According to PBEsol, ScAlO<sub>3</sub> perovskite (Pnma, No. 62) (uniaxially strained by +1.5% along [001]) (remark: doubtful: the differences between the cells may be largely numerical noise or rounding) has an average electron effective mass of 2.80 m_0.
According to LDA, GaAl<sub>2</sub>N<sub>3</sub> (P3m1, No. 156) has an average electron effective mass of 0.26 m_0.
According to PBEsol, Y2ScInN4 (R3m) (at 16 GPa) has an average electron effective mass of 0.35 m_0.
At the GLLB-SC level, ordered GeS<sub>0.5</sub>Te<sub>0.5</sub> (Cm, No. 8) ((001) in-plane biaxial strain of +1%) shows an average electron effective mass of 0.25 m_0.
According to PBE, TaNbV<sub>2</sub>O<sub>10</sub> (Pm, No. 6) (uniaxially strained by +1% along [010]) has an average electron effective mass of 2.43 m_0.
According to PBEsol, YLuTa<sub>2</sub>O<sub>8</sub> (P2, No. 3) has an average electron effective mass of 2.00 m_0.
At the LDA level, Mg<sub>6</sub>CdZnSe<sub>8</sub> (C2/m, No. 12) shows an average electron effective mass of 0.22 m_0.
According to r²SCAN+D3(BJ), ordered W<sub>0.5</sub>Mo<sub>0.5</sub>Se<sub>2</sub> (P-6m2, No. 187) ((0001) in-plane biaxial strain of +2%) has an average electron effective mass of 0.68 m_0.